L10 MnGa (space group P4/mmm), (110) surface, 9.6 Å film / PBE+rVV10L / net magnetic moment 1.43 μB/atom
CoPtCu5 (space group Cm), (010) surface, 6.5 Å film / PBEsol / computed band gap 0.00 eV
tetragonal BiCs5Sb2Sr2 (space group I4mm), (100) surface, 12.0 Å thick film / PBE / ionization energy 2.15 eV
MgGeN2 (space group R3m), neutral N vacancy (next to 3 Ge and 1 Mg), 28-atom cell, from the pure elements / PBEsol+D3 (remark: doubtful: it includes the strain energy of another functional's geometry) / formation energy 2.81 eV
Ta3Nb4VC8 (space group Cm) / r2SCAN / volume 11.3 Å³/atom
orthorhombic ZnSnSb2 (zinc tin antimonide) (space group Fdd2) / PBE0 / computed band gap 1.18 eV; vs observed: ZnSnSb2 (chalcopyrite, I-42d): band gap = 0.4 eV (298 K)
rhombohedral ordered Ga0.25Al0.75Sb (space group R3m), (11-20) surface, 10.9 Å thick film / BLYP+D3 (remark: doubtful: it includes the strain energy of another functional's geometry) / surface energy 0.72 J/m2
orthorhombic OsSSn (space group Pmn2_1) / PBE0@PBE / computed band gap 1.56 eV
Be2Cr (space group P63/mmc), (10-10) surface, 10.9 Å film / MACE-MPA-0 (machine-learned potential) / surface energy 2.77 J/m2
tetragonal NTaZr (space group P4/nmm), (100) surface, 4.6 Å thick film / PBEsol / computed band gap 0.00 eV
Pt3S2Se4 (space group P-3m1) / rev-vdW-DF2 / density of states within about 0.4 eV of the Fermi level 0.223 states/eV per atom
orthorhombic ordered In0.5Ga0.5P (space group Pmn2_1), (100) surface, 4.0 Å thick film / HSE06@PBE / computed smallest direct gap 2.728 eV; vs observed: bulk In0.5Ga0.5P (alloy, F-43m): band gap = 1.85 eV (direct)
tetragonal ZrSiO4 (zirconium silicate) (space group I4_1/amd), (110) surface, 9.4 Å thick film / PBE / ionization energy 7.79 eV
L10 FePt, (110) surface, 9.5 Å thick film / PBEsol / work function 5.00 eV
rhombohedral AgAl (space group R-3m), silver-site gold, 1 out of 16 / LDA / density of states within about 0.4 eV of the Fermi level 0.335 states/eV per atom
HfSSe, sulfur-site phosphorus in a sheet, x_P = 8.33% / PBEsol / computed widest gap near the Fermi level 0.680 eV / computed gap between filled and empty levels 0.000 eV